Computed values

crystal; symmetry; system; functional; remark; result
beta-Si3N4; -; Ca in an interstitial position, lowest-energy structure on the migration pathway; HSE06; not checked against measurements; "lowest diagonal component of the elastic dipole tensor in its principal axes, for charge state +2 and a Fermi level at the valence band edge (positive if it swells the crystal) -2.9 eV; elastic dipole tensor, middle principal component, q = +2, EF at VBM, positive if the defect expands the lattice 11.8 eV; highest principal component of the elastic dipole tensor, P_max (charge state +2, Fermi level at the valence band maximum, positive for expansion of the host) 11.8 eV"
HfO2; Pca21, No. 29; K in an interstitial position, lowest-energy structure on the migration pathway; PBEsol; "a rival form or path lies close; not checked against measurements"; "lowest diagonal component of the elastic dipole tensor in its principal axes, for charge state +1 and a Fermi level at the valence band edge (positive if it swells the crystal) 15.0 eV; elastic dipole tensor, middle principal component, q = +1, EF at VBM, positive if the defect expands the lattice 24.6 eV; highest principal component of the elastic dipole tensor, P_max (charge state +1, Fermi level at the valence band maximum, positive for expansion of the host) 32.1 eV"